Task: estimate the HSE06 result for calcite-type aluminum orthoborate (R$\bar{3}$c).
Answer: calculated band-gap energy 7.94 eV

Q: What does r2SCAN give for the (110) surface of tetragonal LiAlTe$_{2}$ (lithium aluminum telluride) (I$\bar{4}$2d)?
A: The IP is 5.95 eV.

Task: estimate the r2SCAN result for antiperovskite BiMg$_{3}$N (110).
Answer: surface energy γ 0.99 J m⁻²

Task: estimate the r2SCAN+rVV10 result for rhombohedral TlGeF$_{3}$ (R3m).
Answer: magnetic moment 0.00 μB/atom